1. Li2TaNbO6 (Imm2): r2SCAN volume 12 Å³ per atom
2. Ru2Al3 (P-3m1): HSE06 volume 15 Å³ per atom
3. Pd₃CoAg₂ (P4/mmm): PBEsol+SOC magnetic moment 0.4 μB per atom
4. WSTe (R3m), pressurized to 3 GPa: r2SCAN+D3(BJ) volume 20 Å³ per atom
5. CuSnTe₂ (R3̄m): mBEEF density of states within about 0.2 eV of the Fermi level 0.357 states/eV per atom, mean Fermi velocity 7.930 10⁵ m/s
6. GaAlB2N4 (R3m), +2% biaxial strain in the (0001) plane, other dimensions held: BLYP energy relative to the unstrained cell 10.71 meV/atom, mean in-plane stress, positive in tension 9.528 GPa
7. AgAl₄ (R3̄m): EAM (force field) volume 17 Å³ per atom
8. Mo4WRu (P4/mmm): MACE-MPA-0 (machine-learned potential) volume 15 Å³ per atom